non-bridging O bonded to one Al, replaced by F, near the interface of a-Al<sub>2</sub>O<sub>3</sub> on single-layer WSe<sub>2</sub>, 1.0 Å into the a-Al<sub>2</sub>O<sub>3</sub> from interface 2 by HISS (remark: one site in one model; a nearby site is lower; a lower state of another sort isn't counted; includes a wider rearrangement of the stack; the defect moves or rebonds away from this site; not checked against measurements) -> passivation reaction energy (negative if exothermic) exchanging atoms with F2 molecules and O2 molecules (Fermi level at mid-gap of monolayer WSe2) -2.76 eV
O dangling bond (backed by two Hf) with F in place of the O near the interface of amorphous HfO2 on monolayer MoS2, 1.2 Å into the a-HfO<sub>2</sub> from interface 2 by HISS (remark: one site in one model; not checked against measurements) -> passivation reaction energy (negative if exothermic) exchanging atoms with F2 molecules and O2 molecules (Fermi level at mid-gap of monolayer MoS2) -2.90 eV